According to DFT-r2SCAN, MnRu3Ir12 [P4/mmm] has a density of states at the Fermi level of 0.86 per eV per atom.
According to DFT-r2SCAN, Pd4Au2Bi3 [C2/m] has a density of states at the Fermi level of 0.28 per eV per atom.
At the DFT-r2SCAN level, Pd7As2Te [I4/mmm] shows a density of states at the Fermi level of 0.47 per eV per atom.
At the DFT-r2SCAN level, NiIr2Te4 [Fd-3m] shows a density of states at the Fermi level of 0.24 per eV per atom.
At the DFT-r2SCAN level, Mn7AuN2 [P4/mmm] shows a density of states at the Fermi level of 0.28 per eV per atom.
At the DFT-r2SCAN level, V4GeC2 [Cmcm] shows a density of states at the Fermi level of 0.59 per eV per atom.
According to DFT-r2SCAN, BaNiSn2Ge [I4mm] has a density of states at the Fermi level of 0.34 per eV per atom.
At the DFT-r2SCAN level, MgMnB4 [Pbam] shows a density of states at the Fermi level of 0.11 per eV per atom.
According to DFT-r2SCAN, NbRuRhPt [Pmmm] has a density of states at the Fermi level of 0.46 per eV per atom.
At the DFT-r2SCAN level, Co4Al11 [P-1] shows a density of states at the Fermi level of 0.34 per eV per atom.
At the DFT-r2SCAN level, Sr3Rh4Al12 [P63/mmc] shows a density of states at the Fermi level of 0.27 per eV per atom.
At the r²SCAN+U level, Sr2MgFeO6 [Fm-3m] shows a density of states at the Fermi level of 0.26 per eV per atom.
At the DFT-r2SCAN level, SmAuAl [Pnma] shows a density of states at the Fermi level of 0.58 per eV per atom.
According to DFT-r2SCAN, Mg2PdAg5 [Pbam] has a density of states at the Fermi level of 0.31 per eV per atom.
According to DFT-r2SCAN, Mg2Al3 [R-3m] has a density of states at the Fermi level of 0.35 per eV per atom.
At the DFT-r2SCAN level, Ti4Ta2NbMo2 [P-1] shows a density of states at the Fermi level of 1.15 per eV per atom.
At the DFT-r2SCAN level, UPt2Ge2 [P4/nmm] shows a density of states at the Fermi level of 0.45 per eV per atom.
According to r²SCAN+rVV10, Sr2GaSnSe5 [Cmc21] has a density of states at the Fermi level of 0.39 per eV per atom.
According to DFT-r2SCAN, TiIrPdZn [I-4m2] has a density of states at the Fermi level of 0.32 per eV per atom.
According to DFT-r2SCAN, Y2MgPt4Si3 [P-4m2] has a density of states at the Fermi level of 0.43 per eV per atom.
At the DFT-r2SCAN level, VRuPt2 [P4/mmm] shows a density of states at the Fermi level of 0.69 per eV per atom.
According to r²SCAN+U, CrIrO4 [Cmmm] has a density of states at the Fermi level of 0.36 per eV per atom.
According to DFT-r2SCAN, CuZnSe2 [Pmn21] has a density of states at the Fermi level of 0.63 per eV per atom.
At the r²SCAN+U level, MnRhIrO6 [P-31c] shows a density of states at the Fermi level of 0.34 per eV per atom.